Simulation summary

Compound  System  Functional  Remark  net Ir deposition per ALD cycle at 100 °C [atoms/nm²]  net Ir deposition per ALD cycle at 200 °C [atoms/nm²]  net Ir deposition per ALD cycle at 300 °C [atoms/nm²]  net Ir deposition per ALD cycle at 400 °C [atoms/nm²]
thermal ALD of Ir on Ir(100) from Ir(CH2CHCH2)3, then CH3OH  doses: 10 Pa for 2 s then 100 Pa for 10 s, with 5 s purges  a mean-field microkinetic model on rev-vdW-DF2 (worse than guessing on published processes)  this model missed its lab check; the model has no sink for the precursor's carbon, so any that stays limits growth; no growth of Ir, with solid C favoured; that may be false, as this functional puts deposition too far uphill  0.00  0.00  0.00  0.0062